First-principles data

C₂N₄O₄S₃ (C2/c, no. 15), external pressure of 4.5 GPa by DSH => computed electronic band gap 3.26 eV